WTe$_2$ (tungsten telluride), 2D form by PBE => average in-plane Young's modulus of the sheet 86.09 N/m
rhombohedral Cr$_4$S$_3$Se$_3$ [R3] by LAK => calculated energy band gap 0.60 eV
trigonal Mo$_2$SSe$_2$Te [P3m1] by rev-vdW-DF2 => cell volume per atom 21.5 Å^3/atom
trigonal HfSnSi$_2$O$_8$ [P3] by SevenNet-0 (machine-learned potential) (remark: without LO-TO splitting) => maximum zone-center phonon frequency (no LO-TO splitting) 1127 1/cm
TiSiO4 [C2] by PBE => density 1.838 g/cc, mean nearest-neighbor separation 1.680 angstrom, lattice constant a 5.644 angstrom, unit-cell edge length b 9.776 angstrom, c-axis lattice parameter 9.167 angstrom, interaxial angle β in the conventional cell 90.00 deg
vacancy-ordered double perovskite Cs$_2$SnCl$_6$, +2% biaxial strain in the (001) plane by GW (G₀W₀@PBE) => calculated E$_g$^dir 5.275 eV; vs experimental value: unstrained Cs2SnCl6 (vacancy-ordered double perovskite, Fm-3m): band gap 3.9 eV
orthorhombic TiSi (titanium silicide) [Cmmm], -2% uniaxial strain along [001] by PBEsol => density of states within about 0.2 eV of the Fermi energy 0.548 states/eV per atom, E$_{strained}$ − E$_{unstrained}$ 3.690 meV atom⁻¹, uniaxial tensile stress (negative in compression) -4.113 GPa
L10 NiCu by r²SCAN => formation energy 0.09 eV atom⁻¹